First-principles data

r2SCAN on HSE06 geometries run on MgO (Fm-3m), vacancy-Al pair (v_Mg–Al_Mg), charge +1, spin 1, about C2v symmetry, nucleus: Mg with 6 O at 2.05 to 2.14 Å, 2.14 Å from the atom with the most spin, mean of 4 alike (remark: the isotropic part lacks core polarization) finished: isotropic ²⁵Mg hyperfine coupling a = 1.04 MHz, axial ²⁵Mg hyperfine coupling b (A∥ = a + 2b) = -0.07 MHz
r2SCAN on HSE06 geometries run on beta-Ga2O3 (C2/m), Al on Ga's site next to Mg on Ga's site, charge +1, spin 1, on the Ga site with 6 O at a mean 2.00 Å and the Ga site with 6 O at a mean 2.00 Å, about C1 symmetry, nucleus: Mg with 6 O at 1.96 to 2.16 Å, part of the defect, 2.14 Å from the atom with the most spin (remark: the isotropic part lacks core polarization) finished: isotropic ²⁵Mg hyperfine coupling a = 1.84 MHz, axial ²⁵Mg hyperfine coupling b (A∥ = a + 2b) = 0.09 MHz
HSE06 run on h-BN (P6_3/mmc), N-Mg pair (N_B–Mg_B), at the measured lattice, charge +2, spin 1/2, about C1 symmetry, nucleus: Mg with 4 N at 1.94 to 2.11 Å, part of the defect, 1.97 Å from the atom with the most spin (remark: the isotropic part lacks core polarization) finished: isotropic ²⁵Mg hyperfine coupling a = 7.52 MHz, axial ²⁵Mg hyperfine coupling b (A∥ = a + 2b) = -0.64 MHz
r2SCAN on HSE06 geometries run on wurtzite ZnO (P6_3mc), Mg-Cu pair (Mg_Zn–Cu_Zn), charge 0, spin 1/2, about C1 symmetry, nucleus: Mg with 4 O at 1.95 to 1.97 Å, part of the defect, 3.24 Å from the atom with the most spin (remark: the isotropic part lacks core polarization) finished: isotropic ²⁵Mg hyperfine coupling a = 0.28 MHz, axial ²⁵Mg hyperfine coupling b (A∥ = a + 2b) = -0.12 MHz